Calculated properties

With r²SCAN with HSE06 band edges, we obtain for a TaSn2 contact on AlN (0001) (remark: this method failed its lab check) an electron barrier of 1.90 eV and a hole barrier of 3.71 eV.